First-principles data

Crystal, Space group, System, Functional, Remark, Density of states within about 0.4 eV of the Fermi energy [states/eV per atom]
Sn2SiGe3, P3m1, "Sb-on-Ge substitution (next to 1 Si and 3 Sn), 1 of 12 replaced", PBEsol, -, 0.162
indium copper oxide (InCu3O2), R-3m, "F-on-O substitution, 1 of 8 replaced", revPBE, -, 0.166
intermetallic LiZn, P4/mmm, -, PBEsol, -, 0.308
Sn3GeTe4Se4, -, sheet, LDA, -, 0.422
ordered Si0.5Ge0.25Sn0.25, R3m, -, PBE, -, 0.091
cobalt nickel silicide (CoNiSi4), P4/mmm, "Cu-on-Ni substitution, 1 of 4 replaced", PBEsol, -, 0.193
BiPd, P63/mmc, -, vdW-DF-cx, -, 0.482
ReMo3S5Te3, Cm, -, PBEsol, doubtful, 0.316